crystal, symmetry, method, remark, CBM effective mass [m0]
LaTlSSe, R3m, DFT-LDA, -, 0.79
Cs2HgClBr3, Immm, PBEsol+D3(BJ), -, 0.56
Al2Ga2Se4TeS, P1, DFT (PBEsol), doubtful, 0.40
ordered In0.8Ga0.2N, Imm2, HSEsol, -, 0.07